DFT results

1. Cu/Cu(111), single adatom at an A-type step with alternating Cu and Mg edge atoms: transition-state theory on PBEsol with r2SCAN+rVV10's prefactor (remark: the same calculation in r2SCAN+rVV10 missed its lab check on barriers; the adatom is metastable, as it's lower once it enters or rearranges the surface; the added element's arrangement is assumed) hop frequency per pathway for crossing the descending step at 25 °C 20 s⁻¹, hop frequency per pathway for crossing the descending step at 100 °C 4400 s⁻¹, hop frequency per pathway for crossing the descending step at 250 °C 2.1e+06 s⁻¹, hop frequency per pathway for crossing the descending step at 400 °C 6.5e+07 s⁻¹
2. Ru monomer at a close-packed step on Rh(100): transition-state theory on RPBE with PBEsol's prefactor (remark: the same calculation in r2SCAN+rVV10 missed its lab check on barriers; functionals disagree on its spin) hop frequency per pathway for crossing the descending step at 25 °C 5.4e-10 s⁻¹, hop frequency per pathway for crossing the descending step at 100 °C 1.3e-05 s⁻¹, hop frequency per pathway for crossing the descending step at 250 °C 1.2 s⁻¹, hop frequency per pathway for crossing the descending step at 400 °C 720 s⁻¹
3. single adsorbed Ru atom at a B step on Ru(0001) with a triangular microfacet and an ordered Mn in every third edge site: transition-state theory on r2SCAN+rVV10 with PBEsol's prefactor (remark: this method missed its lab check on barriers; the program warned about an electronic state; functionals disagree on its spin; the added element's arrangement is assumed) hop frequency per pathway for crossing the descending step at 25 °C 0.069 s⁻¹, hop frequency per pathway for crossing the descending step at 100 °C 36 s⁻¹, hop frequency per pathway for crossing the descending step at 250 °C 44000 s⁻¹, hop frequency per pathway for crossing the descending step at 400 °C 2.3e+06 s⁻¹